First-principles data

c-boron monoarsenide, +3.38% shear, axes [110] and [001] by PBEsol on HSE06 bands with spin–orbit coupling → spherically averaged electron mobility μn (300 K) 803.1 cm²/(V s), direction-averaged hole drift mobility at 300 K 5122 cm²/(V s)
chalcopyrite silver aluminum disulfide (space group I-42d) by PBEsol on HSE06 bands with spin–orbit coupling → spherically averaged electron mobility μn (300 K) 329.5 cm²/(V s), ab-plane electron mobility μe at T = 300 K 326.8 cm²/(V s), electron mobility (∥ c, 300 K) 334.8 cm²/(V s)
rhombohedral ordered Sr0.5Ca0.5S (space group R-3m) by PBEsol on HSE06 bands with spin–orbit coupling → spherically averaged electron mobility μn (300 K) 62.22 cm²/(V s), ab-plane electron mobility μe at T = 300 K 62.17 cm²/(V s), electron mobility (∥ c, 300 K) 62.32 cm²/(V s)
cubic LiTiPdGa (space group F-43m) by PBEsol on HSE06 bands with spin–orbit coupling → spherically averaged electron mobility μn (300 K) 31.45 cm²/(V s), direction-averaged hole drift mobility at 300 K 62.98 cm²/(V s)
rhombohedral zinc silicon nitride (ZnSiN2) (space group R3m), +4.5% shear, axes [1-100] and [0001] by PBEsol on HSE06 bands with spin–orbit coupling → spherically averaged electron mobility μn (300 K) 746.0 cm²/(V s), direction-averaged hole drift mobility at 300 K 47.37 cm²/(V s)
SnSiGe2 (space group P-4m2), -1.5% biaxial strain in the (001) plane by PBEsol on HSE06 bands with spin–orbit coupling → spherically averaged electron mobility μn (300 K) 2131 cm²/(V s), electron mobility at 300 K averaged over directions in the strained plane 1933 cm²/(V s), electron drift mobility at 300 K, perpendicular to the strain plane 2527 cm²/(V s), mean in-plane hole mobility at 300 K (plane of strain) 4002 cm²/(V s)
tetragonal InAl2BN4 (space group P-42m), biaxially strained by +3% in the (001) plane by PBEsol on HSE06 bands with spin–orbit coupling → spherically averaged electron mobility μn (300 K) 732.8 cm²/(V s), electron mobility at 300 K averaged over directions in the strained plane 823.5 cm²/(V s), electron drift mobility at 300 K, perpendicular to the strain plane 551.4 cm²/(V s), direction-averaged hole drift mobility at 300 K 199.0 cm²/(V s), mean in-plane hole mobility at 300 K (plane of strain) 121.9 cm²/(V s), μh (300 K, perpendicular to the strained plane) 353.2 cm²/(V s)
trigonal ordered Ga0.25Al0.75N (space group P3m1), uniaxially strained by +1.5% along [0001] by PBEsol on HSE06 bands with spin–orbit coupling → spherically averaged electron mobility μn (300 K) 980.4 cm²/(V s), electron mobility μe in the loading direction at T = 300 K 855.4 cm²/(V s), electron mobility μe at 300 K averaged over directions normal to the stress axis 1043 cm²/(V s), direction-averaged hole drift mobility at 300 K 27.05 cm²/(V s), μh along the stress axis at 300 K 0.257 cm²/(V s), average μh normal to the stress axis at 300 K 40.45 cm²/(V s) [measured: Ga0.25Al0.75N (alloy, P63mc): electron mobility 21.1 cm²/(V s) (film, 9.5e+18 carriers per cm³, n-type, Si-doped)]
tetragonal TiSiC2 (space group P-4m2) by PBEsol on HSE06 bands with spin–orbit coupling → spherically averaged electron mobility μn (300 K) 971.1 cm²/(V s), electron mobility (∥ c, 300 K) 1652 cm²/(V s), electron mobility μe at 300 K averaged over directions normal to the stress axis 1141 cm²/(V s), direction-averaged hole drift mobility at 300 K 195.2 cm²/(V s), hole mobility within the (001) plane at 300 K 119.7 cm²/(V s), out-of-plane (c-axis) hole mobility at 300 K 346.3 cm²/(V s)
rhombohedral ordered Ga0.5Al0.5N (space group R3m), P = 2 GPa by PBEsol on HSE06 bands with spin–orbit coupling → spherically averaged electron mobility μn (300 K) 1383 cm²/(V s), ab-plane electron mobility μe at T = 300 K 1370 cm²/(V s), electron mobility (∥ c, 300 K) 1409 cm²/(V s), direction-averaged hole drift mobility at 300 K 66.17 cm²/(V s), hole mobility within the (001) plane at 300 K 90.69 cm²/(V s), out-of-plane (c-axis) hole mobility at 300 K 17.14 cm²/(V s) [measured: Ga0.5Al0.5N (alloy, P63mc): electron mobility 74 cm²/(V s) (film, 4.4e+18 carriers per cm³, n-type, Si-In co-doped); Ga0.5Al0.5N (alloy, wurtzite, P63mc): hole mobility 2.7 cm²/(V s) (film, 2.2e+17 carriers per cm³, p-type, Mg-doped, on AlN/sapphire template)]
cubic TiPtSi (space group F-43m) by PBEsol on HSE06 bands with spin–orbit coupling → spherically averaged electron mobility μn (300 K) 233.4 cm²/(V s), direction-averaged hole drift mobility at 300 K 64.91 cm²/(V s)
alpha-NaFeO2-type SrHfN2 (space group R-3m), -1% biaxial strain in the (0001) plane by PBEsol on HSE06 bands with spin–orbit coupling → spherically averaged electron mobility μn (300 K) 364.9 cm²/(V s), electron mobility at 300 K averaged over directions in the strained plane 368.6 cm²/(V s), electron drift mobility at 300 K, perpendicular to the strain plane 357.4 cm²/(V s), direction-averaged hole drift mobility at 300 K 169.4 cm²/(V s), mean in-plane hole mobility at 300 K (plane of strain) 209.7 cm²/(V s), μh (300 K, perpendicular to the strained plane) 88.85 cm²/(V s)
chalcopyrite zinc silicon diphosphide (space group I-42d), biaxially strained by +1% in the (100) plane by PBEsol on HSE06 bands with spin–orbit coupling → spherically averaged electron mobility μn (300 K) 537.2 cm²/(V s), electron mobility at 300 K averaged over directions in the strained plane 647.3 cm²/(V s), electron drift mobility at 300 K, perpendicular to the strain plane 317.0 cm²/(V s) [measured: ZnSiP2 (I-42d): electron mobility 100 cm²/(V s) (n-type, 1e17-1e18 cm-3)]
ZnWN2 (space group P63/mmc), -1.5% biaxial strain in the (10-10) plane by PBEsol on HSE06 bands with spin–orbit coupling → spherically averaged electron mobility μn (300 K) 111.5 cm²/(V s), electron mobility at 300 K averaged over directions in the strained plane 120.4 cm²/(V s), electron drift mobility at 300 K, perpendicular to the strain plane 93.63 cm²/(V s), direction-averaged hole drift mobility at 300 K 90.39 cm²/(V s), mean in-plane hole mobility at 300 K (plane of strain) 84.92 cm²/(V s), μh (300 K, perpendicular to the strained plane) 101.3 cm²/(V s)
orthorhombic indium(II) sulfide (InS) (space group Pnnm), biaxially strained by +0.8% in the (001) plane by PBEsol on HSE06 bands with spin–orbit coupling → spherically averaged electron mobility μn (300 K) 80.43 cm²/(V s), electron mobility at 300 K averaged over directions in the strained plane 83.45 cm²/(V s), electron drift mobility at 300 K, perpendicular to the strain plane 74.40 cm²/(V s), direction-averaged hole drift mobility at 300 K 58.29 cm²/(V s), mean in-plane hole mobility at 300 K (plane of strain) 60.16 cm²/(V s), μh (300 K, perpendicular to the strained plane) 54.56 cm²/(V s) [measured: unstrained InS (orthorhombic, Pnnm): electron mobility 50 cm²/(V s)]
monoclinic ordered InSe0.5S0.5 (space group Cm) by PBEsol on HSE06 bands with spin–orbit coupling → spherically averaged electron mobility μn (300 K) 159.9 cm²/(V s), electron mobility μe in the loading direction at T = 300 K 119.2 cm²/(V s), electron mobility μe at 300 K averaged over directions normal to the stress axis 180.3 cm²/(V s), direction-averaged hole drift mobility at 300 K 104.8 cm²/(V s), μh along the stress axis at 300 K 94.02 cm²/(V s), average μh normal to the stress axis at 300 K 110.2 cm²/(V s)
tetragonal GaAl2As3 (space group I-4m2) by PBEsol on HSE06 bands with spin–orbit coupling → spherically averaged electron mobility μn (300 K) 396.1 cm²/(V s), ab-plane electron mobility μe at T = 300 K 400.0 cm²/(V s), electron mobility (∥ c, 300 K) 388.3 cm²/(V s), direction-averaged hole drift mobility at 300 K 244.8 cm²/(V s), hole mobility within the (001) plane at 300 K 244.8 cm²/(V s), out-of-plane (c-axis) hole mobility at 300 K 244.8 cm²/(V s)
tetragonal silicon(IV) sulfide, uniaxially strained by -0.5% along [100] by PBEsol on HSE06 bands with spin–orbit coupling → spherically averaged electron mobility μn (300 K) 134.6 cm²/(V s), electron mobility μe in the loading direction at T = 300 K 122.9 cm²/(V s), electron mobility μe at 300 K averaged over directions normal to the stress axis 140.5 cm²/(V s), direction-averaged hole drift mobility at 300 K 23.40 cm²/(V s), μh along the stress axis at 300 K 24.73 cm²/(V s), average μh normal to the stress axis at 300 K 22.73 cm²/(V s)
w-BN (space group P63mc) by PBEsol on HSE06 bands with spin–orbit coupling → spherically averaged electron mobility μn (300 K) 2508 cm²/(V s), ab-plane electron mobility μe at T = 300 K 2374 cm²/(V s), electron mobility (∥ c, 300 K) 2776 cm²/(V s), electron mobility μe in the loading direction at T = 300 K 2374 cm²/(V s), electron mobility μe at 300 K averaged over directions normal to the stress axis 2575 cm²/(V s), direction-averaged hole drift mobility at 300 K 491.0 cm²/(V s) [measured: BN (cubic, F-43m): electron mobility 200 cm²/(V s) (300 K), hole mobility 500 cm²/(V s) (300 K, p-type, acceptor concentration 5e18 cm-3); BN (zincblende, F-43m): electron mobility 200 cm²/(V s) (n-type, highest achieved, donor density 6e16 cm-3)]
tetragonal ordered Sc0.75In0.25N (space group I4/mmm), P = 1.5 GPa by PBEsol on HSE06 bands with spin–orbit coupling → spherically averaged electron mobility μn (300 K) 411.5 cm²/(V s), ab-plane electron mobility μe at T = 300 K 577.4 cm²/(V s), electron mobility (∥ c, 300 K) 79.57 cm²/(V s), direction-averaged hole drift mobility at 300 K 158.3 cm²/(V s), hole mobility within the (001) plane at 300 K 236.8 cm²/(V s), out-of-plane (c-axis) hole mobility at 300 K 1.447 cm²/(V s)
rhombohedral Ba2AuAs (space group R3m) by PBEsol on HSE06 bands with spin–orbit coupling → spherically averaged electron mobility μn (300 K) 89.84 cm²/(V s), ab-plane electron mobility μe at T = 300 K 91.49 cm²/(V s), electron mobility (∥ c, 300 K) 86.54 cm²/(V s)
orthorhombic ordered Sc0.5In0.25Al0.25N (space group Cmmm) by PBEsol on HSE06 bands with spin–orbit coupling → spherically averaged electron mobility μn (300 K) 306.3 cm²/(V s), electron mobility at 300 K averaged over directions in the strained plane 234.7 cm²/(V s), electron drift mobility at 300 K, perpendicular to the strain plane 449.4 cm²/(V s)
SiGe (space group Pmma), at 2 GPa by PBEsol on HSE06 bands with spin–orbit coupling (remark: doubtful) → spherically averaged electron mobility μn (300 K) 686.1 cm²/(V s), direction-averaged hole drift mobility at 300 K 2730 cm²/(V s)
trigonal ordered ZnS0.5Se0.5 (space group P3m1), uniaxially strained by +2.25% along [0001] by PBEsol on HSE06 bands with spin–orbit coupling → spherically averaged electron mobility μn (300 K) 470.5 cm²/(V s), electron mobility μe in the loading direction at T = 300 K 509.1 cm²/(V s), electron mobility μe at 300 K averaged over directions normal to the stress axis 451.3 cm²/(V s), direction-averaged hole drift mobility at 300 K 69.31 cm²/(V s), μh along the stress axis at 300 K 22.08 cm²/(V s), average μh normal to the stress axis at 300 K 92.93 cm²/(V s)
cubic caesium potassium antimonide, biaxially strained by -2% in the (001) plane by PBEsol on HSE06 bands with spin–orbit coupling → spherically averaged electron mobility μn (300 K) 227.5 cm²/(V s), electron mobility at 300 K averaged over directions in the strained plane 215.7 cm²/(V s), electron drift mobility at 300 K, perpendicular to the strain plane 251.1 cm²/(V s)
tetragonal ordered K0.5Na0.5MgP (space group P4mm) by PBEsol on HSE06 bands with spin–orbit coupling → spherically averaged electron mobility μn (300 K) 128.0 cm²/(V s), ab-plane electron mobility μe at T = 300 K 138.3 cm²/(V s), electron mobility (∥ c, 300 K) 107.4 cm²/(V s)
rhombohedral RbBiTe2 (space group R-3m) by PBEsol on HSE06 bands with spin–orbit coupling → spherically averaged electron mobility μn (300 K) 149.6 cm²/(V s), ab-plane electron mobility μe at T = 300 K 206.2 cm²/(V s), electron mobility (∥ c, 300 K) 36.25 cm²/(V s)
trigonal InGaAlN3 (space group P3m1), uniaxially strained by +1% along [0001] by PBEsol on HSE06 bands with spin–orbit coupling → spherically averaged electron mobility μn (300 K) 1371 cm²/(V s), electron mobility μe in the loading direction at T = 300 K 1564 cm²/(V s), electron mobility μe at 300 K averaged over directions normal to the stress axis 1275 cm²/(V s), direction-averaged hole drift mobility at 300 K 28.95 cm²/(V s), μh along the stress axis at 300 K 2.566 cm²/(V s), average μh normal to the stress axis at 300 K 42.14 cm²/(V s)
monoclinic YScAl2N4 (space group C2/m) by PBEsol on HSE06 bands with spin–orbit coupling (remark: doubtful) → spherically averaged electron mobility μn (300 K) 342.8 cm²/(V s), electron mobility at 300 K averaged over directions in the strained plane 364.2 cm²/(V s), electron drift mobility at 300 K, perpendicular to the strain plane 299.9 cm²/(V s), direction-averaged hole drift mobility at 300 K 232.2 cm²/(V s), mean in-plane hole mobility at 300 K (plane of strain) 265.6 cm²/(V s), μh (300 K, perpendicular to the strained plane) 165.4 cm²/(V s)
trigonal elemental selenium, +1.12% shear, axes [0001] and [1-100] by PBEsol on HSE06 bands with spin–orbit coupling → spherically averaged electron mobility μn (300 K) 302.3 cm²/(V s) [measured: unstrained Se (P3121): electron mobility 2 cm²/(V s) (293 K)]
orthorhombic HfSnO4 (space group Cmmm), biaxially strained by +0.5% in the (001) plane by PBEsol on HSE06 bands with spin–orbit coupling → spherically averaged electron mobility μn (300 K) 190.1 cm²/(V s), electron mobility at 300 K averaged over directions in the strained plane 178.0 cm²/(V s), electron drift mobility at 300 K, perpendicular to the strain plane 214.3 cm²/(V s)
rock-salt aluminium nitride by PBEsol on HSE06 bands with spin–orbit coupling → spherically averaged electron mobility μn (300 K) 798.0 cm²/(V s), direction-averaged hole drift mobility at 300 K 70.82 cm²/(V s) [measured: AlN (P63mc): electron mobility 426 cm²/(V s), hole mobility 14 cm²/(V s) (298 K)]